When an O atom (neighbours In at 2.08 Å (which has 5 O), In at 2.09 Å (5 O), Zn at 2.13 Å (3 O), In at 2.45 Å (6 O); 3.12 Å from the defect) at an O vacancy holding two H (charge 0; as two H on metals; the missing O was bonded to 2 In and 2 Zn; nearest metals In at 2.1 Å, Zn at 2.3 Å, In at 2.4 Å, Zn at 2.6 Å and Zn at 3.7 Å) in amorphous In-Ga-Zn-O (In:Ga:Zn = 5:1:3) is calculated with r2SCAN ΔSCF (remark: not checked against measurements; a learned potential made the glass), the core-level O 1s binding-energy shift (relative to its element's mean in the defect-free film) is 0.23 eV. We ran LAK ΔSCF on r2SCAN geometries on an O atom (neighbours Ga at 1.88 Å (which has 5 O), Ga at 1.92 Å (3 O), In at 2.08 Å (5 O); 3.23 Å from the defect) at an O vacancy with one H 3.2 Å away (charge -1; as H on metal; the missing O was bonded to 1 In and 2 Ga; the metals nearest to the vacant site are In at 1.7 Å, Ga at 1.7 Å, Ga at 2.2 Å, Ga at 2.6 Å and Ga at 3.5 Å) in a-InGaO (In:Ga = 1:1) (remark: not checked against measurements; a learned potential made the glass; metals trap two of the electrons, and in HSE06 such forms are almost never as stable as charge +1; includes a lasting rearrangement of the glass; without the cell's charged background, about 0.2 eV higher per unit of positive charge) and found that its core-level O 1s binding-energy shift (relative to its element's mean in the defect-free film) is -0.52 eV. When an O atom (neighbours Zn at 1.94 Å (which has 4 O), Zn at 1.95 Å (4 O), In at 2.15 Å (4 O), In at 2.46 Å (6 O); 2.62 Å from the defect) at an O vacancy holding one H (charge -1; as H on metal; the missing O was bonded to 1 In, 1 Ga and 1 Zn; nearest metals Zn at 1.9 Å, Ga at 1.9 Å, In at 2.2 Å, Ga at 3.2 Å and In at 3.7 Å) in amorphous In-Ga-Zn oxide (In:Ga:Zn = 3:2:1) is calculated with r2SCAN ΔSCF (remark: not checked against measurements; a learned potential made the glass; metals trap two of the electrons, and in HSE06 such forms are almost never as stable as charge +1; without the cell's charged background, about 0.2 eV higher per unit of positive charge), the core-level O 1s binding-energy shift (relative to its element's mean in the defect-free film) is -0.83 eV. We ran HSE06 ΔSCF on an O atom (bonded to 3 Al at 1.84 to 1.92 Å and 1 Hf at 2.53 Å; 1.3 Å into the amorphous Al2O3 from the interface) in a stack of a-HfO$_{2}$/a-Al$_{2}$O$_{3}$ stack (remark: atoms' shifts narrowly missed their lab check; one small model of the interface) and found that its core-level O 1s binding-energy shift (relative to the mean line inside the amorphous Al2O3) is 0.05 eV.